Simulation summary

Formula  Space group  Functional  Result
tetragonal ordered FeS0.25Te0.75  I4mm  r2SCAN+rVV10  electronic DOS in a window of about ±0.2 eV centered on the Fermi energy 0.594 states/eV per atom; spin polarization P close to the Fermi level 29.89 %; largest atomic spin magnetic moment 2.502 μB
Ti2V2Si3Pd  Pm  GGA-PBE  electronic DOS in a window of about ±0.2 eV centered on the Fermi energy 0.764 states/eV per atom